DFT results

Compound, Space group, System, Theory, Result
Sb2AsSe, Cm, -, r2SCAN+rVV10, bare intraband plasma frequency ħω_p 5.27 eV; minimum Drude plasma frequency over polarization directions 4.53 eV; lowest plasmon energy 17.04 eV; negative of the ratio of the real to the imaginary part of the permittivity at 633 nm 0.22; solar absorptance at zero transmittance 36 %; T_lum (film thickness 10 nm) 18 %
Ca3Ni7Si2, "R-3m, rhombohedral", -, r²SCAN, shear modulus 51.4 GPa; Young's modulus (Y) 133 GPa; ν 0.29; mass per unit volume 5.57 g/cc; bulk modulus B 107 GPa; universal elastic anisotropy (AU) 0.33
Cs2BaIn2Br6, "C2/m, monoclinic", -, r2SCAN+rVV10, magnitude of CQ(Ba) 31.9 MHz; highest Ba NQR frequency 15.9 MHz; electric field gradient Vzz at In -5.82 ×10²¹ V/m²; (Vxx − Vyy)/Vzz at the In site 0.76; magnitude of CQ(In) 109 MHz; highest In NQR frequency 17.2 MHz
C12H8N6, P21/c, -, HSE06, calculated direct band gap 2.85 eV; calculated E_gap with SO coupling 2.85 eV
Cr3Al, Immm, -, r²SCAN, minimum Cr–Cr interatomic distance 2.52 Å; minimum Cr–Al interatomic distance 2.59 Å
Y2AuIn3, "Pmm2, orthorhombic", -, r²SCAN, DOS at the Fermi level 0.52 per eV per atom
ScCrCo2Sb2, "Pmn21, orthorhombic", recoil-free γ-ray resonance absorption by antimony-121, r²SCAN, mean isomer shift δ with respect to InSb 2.37 mm/s
Ca3YMn3O3(BO3)4, "Pm, monoclinic", -, r2SCAN+U shifted to the HSE06 gap, "refractive index at 589 nm nearly normal to the bc plane 1.88; n (λ = 589 nm, E at 5° to c) 1.88; refractive index at 589 nm for light polarized along b 1.93"